compound	symmetry	system	method	remark	basal-plane ρe-ph at room temperature [μΩ-cm]	c-axis resistivity due to electron-phonon scattering at room temperature [μΩ-cm]	EPC constant λ	electron mean free path (EMFP) at room temperature [nm]
Cu4Ge2Ti3	P-62m, hexagonal	-	GGA-PBEsol	doubtful	95.73	90.09	0.317	3.681
Mo2PtRh	P4/mmm, tetragonal	-	r²SCAN	doubtful	14.49	19.98	0.649	6.826
Al2HfV	P4/mmm, tetragonal	-	r²SCAN	-	20.14	21.18	0.387	6.740
PdRh2Ti	P4/mmm, tetragonal	-	r²SCAN	-	13.48	14.29	0.343	6.873
CdPt2	P-3m1, trigonal	on the lattice of Pt2Ag	r²SCAN	-	4.255	10.36	0.221	17.42
CSnSr	P4/nmm, tetragonal	on the lattice of SrSnN	GGA-PBEsol	-	27.55	31.70	0.219	10.08
Mo6NbTa2	P-31m, trigonal	-	r²SCAN	-	5.162	4.614	0.253	17.11
Ag3Pt5	R-3m, rhombohedral	-	r²SCAN	-	7.369	9.657	0.259	11.48
In2Ti5W	I4/mmm, tetragonal	-	r²SCAN	-	75.86	153.4	0.908	1.571
C2GaNb4P	P-6m2, hexagonal	-	r²SCAN	-	19.09	65.48	0.434	6.256
N2Nb3	R-3c, rhombohedral	-	r²SCAN	-	49.37	43.91	0.715	2.923
La3CdAl3Ge2	P-62m	-	GGA-PBEsol	doubtful	91.59	127.5	0.418	4.172
LaAl2B2	P-3m1	-	r²SCAN	-	20.23	20.51	0.404	7.261
C3Mo2Ta2	R3m, rhombohedral	-	r²SCAN	-	39.10	132.7	0.714	2.846
Ta4Ga2CN	P-3m1	on the lattice of Ta4Al2CN	r²SCAN	-	18.50	102.1	0.393	7.127
Mg2Pd3Sn2	R3m, rhombohedral	-	r²SCAN	-	11.38	15.93	0.403	11.01